DFT results

MgGaSnS4 in Imma was studied in r²SCAN, where its unscreened plasma energy of free electrons equals 2.92 eV, its least unscreened plasma energy over polarisations equals 2.28 eV, its lowest plasmon equals 1.28 eV, its width of clear window above plasmon equals 0.27 eV, its sunlight absorbed by an opaque piece equals 73 % and its daylight through a 10 nm film equals 76 %.

Within r²SCAN, YPdAl3 in P2_1/m is found to have a unscreened plasma energy of free electrons of 4.53 eV, a least unscreened plasma energy over polarisations of 3.07 eV, a lowest plasmon of 15.01 eV, a plasmonic quality −ε1/ε2 at 633 nm of 0.03, a sunlight absorbed by an opaque piece of 40 % and a daylight through a 10 nm film of 23 %.